Calculated properties

Q: What does evGW0@r²SCAN give for substitutional Cl on the Se site (site 1 of 2) in BeSe$_{2}$Zn (Pna2$_{1}$) (1/16 substitution)?
A: The computed max. energy gap near E$_{F}$ is 1.619 eV and the computed energy separation between the highest filled and lowest empty states is 1.039 eV.

Task: estimate the r²SCAN+SOC result for the (100) surface plane of BiTi$_{2}$ (I4/mmm) (film thickness 4.1 Å) (remark: doubtful: the cells may differ in a second way, such as a distortion that only some of them made, so their differences needn't come from the stated change).
Answer: E$_{surf}$ 1.3 J m⁻²